Calculated properties

## Hf4 Ni1 Pb4 Pd7 in P-43m
LDA results
DOS within ~0.4 eV of EF: 0.468 states/eV per atom